Computed values

SevenNet-l3i5 (machine-learned potential) gives ordered Cd0.4Hg0.2Zn0.4Se (space group R3m, #160) a formation energy of -0.6 eV/atom.
PBEsol predicts that B3AlNAs3 (space group P3m1) has a lowest optical phonon at the zone centre (negative if imaginary) of -233.3 cm⁻¹.
PBEsol predicts that Y5SiSe4 (space group I4/m) has a volume of 23 Å³/atom.
r2SCAN predicts that BaPbTi2O6 (space group Amm2, #38) (uniaxial strain ε = +2.4% along [010]) has an energy relative to the unstrained cell of 4.215 meV/atom and a uniaxial stress, positive in tension of 4.641 GPa.
TPSS gives HfZrTiRuN4 (space group P2/m) (+4.5% biaxial strain in the (001) plane) a density of states within about 0.2 eV of the Fermi level of 0.791 states/eV per atom.
r2SCAN gives CaAs (space group Fm-3m, #225) a density of states within about 0.2 eV of the Fermi level of 1.548 states/eV per atom, a mean Fermi velocity of 2.917 10⁵ m/s and an energy relative to the P-62m structure of 369.7 meV/atom.
PBEsol gives Pt5Li4 (space group I4/mmm) a formation energy of -0.4 eV/atom.
optB88-vdW+SOC predicts that TiMnIrSn (space group F-43m, #216) has a computed smallest direct gap of 0.299 eV.
r2SCAN predicts that V4ZnC2As (space group P-6m2, #187) (uniaxial strain ε = +1.5% along [11-20]) has a volume of 12 Å³/atom.
DD-RSH-CAM predicts that SiSSe (space group Pmm2, #25) has a computed band gap of 2.1 eV.
LDA predicts that ordered Nb3Al0.5Ga0.5 (space group Pm-3, #200) (remark: doubtful: it includes the strain energy of another functional's geometry) has a formation energy of -0.2 eV/atom.
HSE06 gives Ca2MnS3 (space group C2/m, #12) (external pressure of 6 GPa) a largest spin moment on one atom of 4.365 μB.